r2SCAN gives a Zn atom (bonded to 5 O at 1.98 to 2.15 Å) in amorphous InGaZnO₄ (a-InGaZnO₄) (defect-free, melt-quenched sample 6) (remark: such values missed their lab check; a learned potential made the glass) a nuclear quadrupole coupling constant C_Q of ⁶⁷Zn of 15.4 MHz and an EFG asymmetry parameter η of 0.52. HSE06 on r2SCAN geometries (VASP) predicts that interstitial Na at the intrinsic stacking fault on (111) in AlP (F-43m) (charge +1) (remark: not checked against measurements; uncertain by about 0.005 eV from the potential step across the fault) has a minimum segregation energy over sites in the planar fault, for the side of the polar fault on which the defect has the lower energy, negative if bound to the fault of -0.592 eV. harmonic transition-state theory on rev-vdW-DF2 gives splitting of chemisorbed CH₃C into adsorbed CH₃ and adsorbed C on C54-TiSi₂(111) terminated by Si (remark: this method missed its lab check on barriers) a log10(k1/s⁻¹), forward step, T = 200 °C of 0.1, a log10(k1/s⁻¹), forward step, T = 300 °C of 2.4 and a log10(k1/s⁻¹), forward step, T = 400 °C of 4.0. HISS predicts that O interstitial in amorphous In-Ga-Zn-O (In:Ga:Zn = 3:2:1) (at a site where it rests at charge 0 as a peroxide ion, with O bonded to In at 2.11 Å, In at 2.34 Å, In at 2.56 Å, and O bonded to In at 2.17 Å, In at 2.26 Å, In at 2.31 Å) (remark: a learned potential made the glass; not checked against measurements, and a related check on crystals missed; one site in one model; includes a lasting rearrangement of the glass) has a (2−/0) level's depth below the conduction band minimum of 1.38 eV and a (2−/0) level relative to the valence band maximum of 2.05 eV. r2SCAN+rVV10 predicts that the band of the O-H stretch of OH bonded to Mo (one mode per cell) at the reacting site after the step O-MoCl4* + H2O + H2O → O-MoCl3(OH)* + HCl + H2O (earlier: MoCl5 binds at O-H and loses Cl as HCl) on α-cristobalite SiO2(101) with 4.9 single silanols per nm² (1.6 nm² cell) (remark: such values missed their lab check in r2SCAN+rVV10; the product may have lower forms) has a vibrational frequency in the harmonic approximation of 3677 cm⁻¹, a band position with Morse anharmonic correction of 3483 cm⁻¹ and a harmonic wavenumber with deuterium substituted for hydrogen of 2675 cm⁻¹. rev-vdW-DF2 predicts that an ordered monolayer of the thiol C11H24OS (R-SH → RS* + H*, R = 11-hydroxyundecyl, H* on a surface anion) on WO₃(001) (monoclinic, clean surface) (packing density 3.69 molecules/nm², 2 per supercell) (remark: this kind of calculation missed its lab check; such changes were mostly too negative; protons moved, so the layer isn't quite the equation's product) has a coating-induced work function change Δφ from the vacuum level shift under flat-band conditions of -1.39 eV. harmonic transition-state theory on r2SCAN+rVV10//rev-vdW-DF2 gives the reaction Hhfac* → hfac* + H* on Rh(111) (Hhfac: hexafluoroacetylacetone (enol), hfac: hexafluoroacetylacetonate) (remark: the same calculation in rev-vdW-DF2 missed its lab check on barriers; the slab's lower magnetic state isn't used) a log10(k1/s⁻¹), forward step, T = 200 °C of 5.6, a log10(k1/s⁻¹), forward step, T = 300 °C of 7.0, a log10(k1/s⁻¹), forward step, T = 400 °C of 7.9, a log10(k_rev/s⁻¹) at 300 °C, per site at unit coverages of 4.4 and a log10 of the reaction probability per incident gas molecule at 300 °C of 0.0. DD-RSH-CAM predicts that H on N's site in ScAl7N8 (Cm) (an ordered alloy, on the 4b site with 3 Al + 1 Sc neighbours at a mean 1.91 Å) has a (−/0) level relative to the valence band maximum of 4.70 eV, a (−/0) level's depth below the conduction band minimum of 1.31 eV, a (2−/−) level relative to the valence band maximum of 5.34 eV and a (2−/−) level's depth below the conduction band minimum of 0.68 eV. ωB97M-V/SMD//B3LYP-D4 gives the H₃PO₄-induced splitting of the Si–N bond in a water-solvated silicon nitride cluster (Si(NH₂)₃-NHSi(OH)₃) (3 additional explicit water molecules, 1 M etchant, associative mechanism) (remark: this method missed its lab check; probably overstates the barrier, as another protonated group would leave first; ωB97M-V's Si-N barriers are far below those from measured etch rates) a gas-phase electronic contribution to the activation free energy at 25 °C of 62.3 kJ mol⁻¹, a ΔΔG‡_solv (continuum model, 25 °C) of -6.9 kJ mol⁻¹, a zero-point component ΔE_ZPE of the Gibbs activation energy at 25 °C of -5.2 kJ mol⁻¹, a thermal enthalpy contribution to the Gibbs free energy of activation at 25 °C of -5.1 kJ mol⁻¹ and a −TΔ‡S (25 °C) of 11.2 kJ mol⁻¹. PBEsol ΔSCF on r2SCAN+rVV10 geometries predicts that an N atom (bonded to 2 C) of intact adsorbed 1,2,4-triazole on (110) surface of molybdenum with a 2×1 superstructure of oxygen in threefold hollows at half-monolayer coverage (surface coverage 0.89 nm⁻²) (remark: its lab check passed, but had no case like this) has a binding energy of the N 1s photoemission line (zero at the Fermi level, calibrated using one measured line) of 399.08 eV. PBEsol + Boltzmann transport with a constant mean free path gives CsCl-type TiRh (crystal structure from r2SCAN) (remark: the same calculation in r2SCAN missed its lab check; the lattice has imaginary phonons at 295 K in one or more functionals) a Hall carrier density at 295 K from the absolute value of the average Hall coefficient of 5.94 ×10²² cm⁻³ and a Hall mobility per nm of mean free path at 295 K of 1.97 cm²/Vs. optB88-vdW//r2SCAN+rVV10 gives RuO4 adsorbed on F-terminated amorphous Al₂O₃ (7.2 F nm⁻²) (1.11 nm² supercell) (remark: not checked against measurements; one patch of a glass that a learned potential made; the slab has a lower form) an energy change on adsorption of the intact molecule (negative if bound) of -0.90 eV. r2SCAN gives wurtzite Al₀.₆₇Sc₀.₃₃N with 4.17% Mg and 4.17% Si on the cation sublattice (zero stress, single Al₂₈Sc₁₆Si₂Mg₂N₄₈ SQS, monodomain state) (remark: not checked against measurements) a piezoelectric stress constant e33 of 2.36 C m⁻², a piezoelectric stress constant e31 of -0.68 C m⁻², a piezoelectric stress constant e15 of -0.24 C m⁻² and an e31,f piezoelectric coefficient of a substrate-clamped film of -2.14 C m⁻². PBEsol gives wurtzite Al0.75Sc0.25N with As on 2.08% of the anion sites (stress-free, one quasi-random Al36Sc12N47As cell) (remark: the same calculation in r2SCAN+rVV10 missed its lab check) a k_t² of 16.0 %. LAK predicts that LiMgAuSn (F-43m) (r2SCAN structure) (remark: the lattice has imaginary phonons at 295 K in one or more functionals) has a mean Fermi velocity vF of 9.71 ×10⁵ m/s. PBE0-D3(BJ) predicts that the gas-phase reaction Te(vinyl)2 → Te(vinyl) + vinyl has a Te-C internuclear distance to the outgoing ligand in the undissociated reactant of 2.090 angstrom, a sum of Wiberg-Mayer bond orders to the leaving ligand of 1.01, a reciprocal of the compliance constant of the bond that breaks of 241 N/m, a net Bader charge on the leaving group in the reactant of -0.30 e and an electronic dissociation energy to frozen fragments of 298 kJ mol⁻¹.